DFT results

## potassium calcium bromide(0001) surface [R-3], 14.3 Å film
HSE results
mean nearest-neighbour distance: 2.963 Å
film thickness (nucleus to nucleus): 10.86 Å
shortest nearest-neighbor distance: 2.826 Å

## MoRh4(110) surface [I4/m], 4.3 Å film
r²SCAN results
mean nearest-neighbour distance: 2.543 Å
film thickness (nucleus to nucleus): 3.143 Å
shortest nearest-neighbor distance: 2.530 Å

## Ti2MoPd(110) surface [Fm-3m], 11.0 Å film
r²SCAN results
mean nearest-neighbour distance: 2.653 Å
film thickness (nucleus to nucleus): 8.732 Å
shortest nearest-neighbor distance: 2.610 Å

## Ti3Pt2NiGe3(11-20) surface [P3m1], 8.2 Å film
r²SCAN results
mean nearest-neighbour distance: 2.439 Å
film thickness (nucleus to nucleus): 6.486 Å
shortest nearest-neighbor distance: 2.342 Å

## Li4BaBi2(10-10) surface [R-3m], 4.2 Å film
r²SCAN results
mean nearest-neighbour distance: 2.781 Å
shortest nearest-neighbor distance: 2.508 Å

## Ti2Cr2C3N [R-3m], (11-20) surface, 5.9 Å film
r²SCAN results
mean nearest-neighbour distance: 1.935 Å
film thickness (nucleus to nucleus): 4.477 Å
shortest nearest-neighbor distance: 1.840 Å

## Cu2P(111) surface [Fm-3m], 12.5 Å film
r²SCAN results
mean nearest-neighbour distance: 2.319 Å
film thickness (nucleus to nucleus): 10.20 Å
shortest nearest-neighbor distance: 2.244 Å

## Ti3Ir2NiInAl2 [Amm2], (010) surface, 6.2 Å film
r²SCAN results
mean nearest-neighbour distance: 2.530 Å
film thickness (nucleus to nucleus): 4.853 Å
shortest nearest-neighbor distance: 2.483 Å

## Ti3Sb(101) surface [I4/mcm], 9.3 Å film
r²SCAN results
mean nearest-neighbour distance: 2.695 Å
film thickness (nucleus to nucleus): 7.961 Å
shortest nearest-neighbor distance: 2.600 Å

## Ru3Co2Cu(010) surface [Amm2], 7.9 Å film
GGA-PBEsol results
mean nearest-neighbour distance: 2.458 Å
film thickness (nucleus to nucleus): 6.492 Å
shortest nearest-neighbor distance: 2.381 Å

## Y3Cu2Zn4, (001) film, about 8 Å thick (on the ordered crystal's own axes), with Lu for the outermost Y
GGA-PBEsol results
mean nearest-neighbour distance: 2.621 Å
thickness d from the bottommost to the topmost atom: 5.534 Å
substituent–host nearest-neighbor distance in the film: 2.905 Å

## La2Sb(100) surface [I4/mmm], 6.9 Å film
r²SCAN results
mean nearest-neighbour distance: 3.299 Å
film thickness (nucleus to nucleus): 5.895 Å
shortest nearest-neighbor distance: 3.258 Å